| formula | symmetry | system | experiment | method | result |
|---|---|---|---|---|---|
| SrSmAlO4 | I4mm | - | - | r2SCAN meta-GGA | shear modulus μ 104 GPa; E-modulus 259 GPa |
| Mg3VO4 | P2/c, #13 | - | - | r²SCAN+U | crystallographic density D_x 4.11 g/cc; decomposition energy (negative if stable) 4 meV per atom |
| B27 HfB | - | - | HfB (cubic, Fm-3m): superconducting temperature = 3.1 K | Eliashberg theory (on r²SCAN's linear response, with PBEsol's spin-orbit correction) | r2SCAN electronic specific heat coefficient γ, including any spin-orbit correction 2.38 mJ/(mol K²); anisotropic Migdal–Eliashberg critical temperature T_c (r²SCAN, SOC-corrected where applicable) 0.1 K; electron-phonon coupling constant 0.35; superconducting T_c within the isotropic approximation to Eliashberg theory 0.1 K; clean-limit London penetration depth (r2SCAN, with any spin-orbit correction) 48 nm; intrinsic coherence length ξ_0 (r²SCAN, SOC-corrected where applicable) 4597 nm |
| Fe6RhGe | P4/mmm | - | - | r2SCAN meta-GGA | net magnetization 2.2 μ_B/atom |
| PdIrO4 | P2/m, #10 | - | - | r2SCAN meta-GGA | formation enthalpy -0.7 eV atom⁻¹ |
| Mg2ZnTe3 | Cc, #9 | - | - | Boltzmann equation in r²SCAN+rVV10 | max-to-min anisotropy ratio of the phonon thermal conductivity at room temperature from r²SCAN BTE calculations 1.13; minimum over directions of the lattice thermal conductivity (LTC) at room temperature using r²SCAN with a dispersion correction 9.40 W/m·K; mean ratio of phonon line width to phonon frequency at room temperature (DFT-BTE, r2SCAN) 0.94 %; BTE-calculated mean phonon thermal conductivity κ_ph at room temperature using the r²SCAN functional 9.98 W/m·K |
| LiZn2GaSe4 | I-42m | - | - | ensemble Monte Carlo (on r²SCAN's valleys corrected by HSE06) | percentage fall in electron velocity from its maximum on doubling the field 36 %; electron peak velocity v_peak 1.59 10⁷ cm/s; applied field needed to bring electrons to 90% of their highest drift velocity 35 kV/cm; μ_e along the field (Monte Carlo) 540 cm²/Vs; field E_peak of maximum electron drift velocity 46 kV/cm; average carrier energy for electrons under a 100 kV/cm applied field 0.652 eV |
| Hg(OH)F | P212121 | - | - | phonons at Γ and the response to a field (r²SCAN+rVV10) | static dielectric constant used in AMSET 8.8; ħω_po 38 meV |
| Sr5W3O14 | Cc, #9 | gap: HSE06, wavelength: 532, thickness: 500 | - | r²SCAN with independent particles and HSE06's gap, at long wavelengths | independent-particle refractive index in the long-wavelength limit 2.03; IPA birefringence Δn(0) in the static limit 0.064 |
| ThPt3B | P4mm, #99 | - | - | the Boltzmann equation for a metal (on r²SCAN's electron-phonon coupling, with PBEsol's spin-orbit correction) | electron mean free path λ at room temperature (r2SCAN, with any SOC correction) 5.2 nm; electron-phonon resistivity ρ_e-ph at room temperature 32.01 μΩ-cm; r2SCAN square-wire resistivity ρ (w = 8 nm, T = 300 K, any SOC correction included) 35.8 μΩ-cm; Drude relaxation time at room temperature (r2SCAN, with any spin-orbit correction) 8.8 fs; ratio of worst-direction to best-direction resistivity in r2SCAN, after any SOC correction 1.55; r2SCAN electron-phonon resistivity at room temperature in the lowest-resistivity direction, including any SOC correction 24.41 μΩ-cm |
| Ba3Sn5 | Cmcm | - | - | Ziman's formula (on r²SCAN's electron-phonon coupling, with PBEsol's spin-orbit correction) | phonon-limited TCR at room temperature (r2SCAN, including any SOC correction) 0.342 % per K |
| ZnAlAsS | I212121, #24 | - | - | r2SCAN meta-GGA | formation enthalpy -0.8 eV atom⁻¹ |